DFT results

| Compound | Space group | Case | Theory | Remark | Result |
|---|---|---|---|---|---|
| IrSi | Pnma | MnP prototype, b < a < c setting, [100] tensile loading, other stresses relaxed to zero | DFT-PBEsol | not checked against measurements; the crystal gives way abruptly | engineering tensile strain at peak stress 4.6 % |
| Co | P63/mmc | [10-11] tensile deformation with full transverse and shear relaxation | DFT-r2SCAN | not checked against measurements; this functional wrongly puts hcp cobalt above fcc, which may make its peak early | engineering tensile strain at peak stress 6.2 % |
| NiSi2 | Fm-3m | fluorite structure, uniaxial tension along [111], all other stress components relaxed | DFT-PBEsol | not checked against measurements; in r2SCAN an instability sets in before the peak | engineering tensile strain at peak stress 26.2 % |
| Sb2Te3 | R-3m | tetradymite structure, uniaxial tension along [10-10], other stresses relaxed | rev-vdW-DF2 | not checked against measurements; in r2SCAN+rVV10 an instability sets in before the peak | engineering tensile strain at peak stress 25 % |
| Al3V | I4/mmm | D0₂₂, [100] uniaxial-stress tension (transverse and shear stresses zero) | DFT-r2SCAN | not checked against measurements; run without spin, though a magnetic state lies lower at the highest stress; in r2SCAN an instability sets in before the peak | engineering tensile strain at peak stress 15 % |
| TiN | Fm-3m | periodically ordered alloy containing 1 Cr_Ti per 8 Ti lattice sites, neutral Ti7CrN8 cell of symmetry Fm-3m, in tension along [100], other stresses relaxed | DFT-r2SCAN | not checked against measurements; the structure may change to another form before the highest stress; the magnetic moment jumps along the path; earlier instabilities weren't tested; the pure host has one before its peak | engineering tensile strain at peak stress 20 %; Δσ_ideal/σ_ideal(pure host) -15.5 % |